DFT results

- Mg3Hf5O13 [P1], (101) face: r2SCAN meta-GGA surface energy σ 1.51 J m-2
- Zn3SnPN5 [P2_1], (10-1) face: r²SCAN+rVV10 surface energy σ 1.85 J m-2
- Bi4GeTe4 [P-3m1], (10-13) surface: r²SCAN+D4 surface energy σ 0.43 J m-2
- Ba2O [P4/nmm], (100) face: r²SCAN+rVV10 surface energy σ 0.36 J m-2
- Mg11BeSnSi11As24 [P1], (100) face: r2SCAN meta-GGA surface energy σ 0.87 J m-2
- SrRhAl4 [Cmcm], (021) face: r2SCAN meta-GGA surface energy σ 1.07 J m-2
- CaNi4B [P6/mmm], (11-20) surface, no spin: r2SCAN meta-GGA surface energy σ 1.98 J m-2
- ScTaGe [P-62m], (11-22) surface: r2SCAN meta-GGA surface energy σ 1.94 J m-2
- fluorite-type PtIn2, (110) face: r2SCAN meta-GGA surface energy σ 0.97 J m-2
- V5Pd25Te8 [I4/m], (110) face: DFT (PBEsol) surface energy σ 1.08 J m-2
- MgNb3S6 [P6_3/mcm], (0001) face: r²SCAN+rVV10 surface energy σ 0.83 J m-2
- RbSr3Cu12O16 [C2/m], (201) face: r2SCAN meta-GGA surface energy σ 0.62 J m-2
- Ni13Pd4Zn2In5N4 [P4/mmm], (102) face, spin polarization neglected: r2SCAN meta-GGA surface energy σ 1.50 J m-2
- Hf(CN2)2 [C2/c], (10-1) face: r2SCAN meta-GGA surface energy σ 0.43 J m-2
- TaSe3 [P2_1/m], (10-1) face: r²SCAN+D4 surface energy σ 0.16 J m-2
- Hf12O23 [P1], (021) face: r2SCAN meta-GGA surface energy σ 1.24 J m-2
- Hf5Ta3N12 [Pm], (10-2) face: r2SCAN meta-GGA surface energy σ 1.39 J m-2
- SrSn3O4 [P-62c], (11-20) face: r2SCAN meta-GGA surface energy σ 0.47 J m-2
- Ir5Si4 [P21/m], (010) surface: r2SCAN meta-GGA surface energy σ 1.91 J m-2
- CaIrIn4 [Pmma], (011) surface: r2SCAN meta-GGA surface energy σ 0.86 J m-2
- Hf2GaAl [I4_1md], (001) face: r2SCAN meta-GGA surface energy σ 1.75 J m-2
- Sc2Hf2ZrSi3 [Cmcm], (312) surface: r2SCAN meta-GGA surface energy σ 1.78 J m-2
- KSr5Mn6O18 [P6_3/mcm], (10-10) face: r2SCAN meta-GGA surface energy σ 0.94 J m-2
- CuAg3Zn2 [C2/m], (11-2) face: r2SCAN meta-GGA surface energy σ 0.99 J m-2
- Ni(BF4)F [Pnma], (001) face: r²SCAN+U+rVV10 surface energy σ 0.33 J m-2
- TlFe(CO3)(SeO3) [P1], (01-1) face: r²SCAN+U+rVV10 surface energy σ 0.25 J m-2
- Na2MgGeO4 [Pc], (010) surface: r2SCAN meta-GGA surface energy σ 0.84 J m-2
- CuMnS2 [Pnma], (101) face: r2SCAN meta-GGA surface energy σ 0.44 J m-2
- Zr3Ni6Be2 [Im-3m], (310) face, spin polarization neglected: r2SCAN meta-GGA surface energy σ 2.34 J m-2
- CaBiZnVO6 [Pnma], (210) surface: r2SCAN meta-GGA surface energy σ 0.80 J m-2
- Tl2GeO3 [P-1], (1-11) face: r2SCAN meta-GGA surface energy σ 0.26 J m-2
- Ni3Ga2GeSi3 [Pmmn], (101) face, spin polarization neglected: r2SCAN meta-GGA surface energy σ 1.25 J m-2